Computed values

| Crystal | Case | Theory | Remark | Oxygen-17 quadrupolar coupling C_Q [MHz] | EFG tensor asymmetry |
|---|---|---|---|---|---|
| melt-quenched amorphous InGaZnO4 (quench rate 3 K/ps) | O atom (bonded to 2 In and 1 Ga; 2.75 Å from the defect) at interstitial H (charge -1; as H on metal; nearest metals In at 1.8 Å, Ga at 2.7 Å, Zn at 2.9 Å, Ga at 2.9 Å and In at 2.9 Å) | r²SCAN | such values missed their lab check; a learned potential made the glass; usually not the lowest form at this charge; includes a lasting rearrangement of the glass | 4.63 | 0.38 |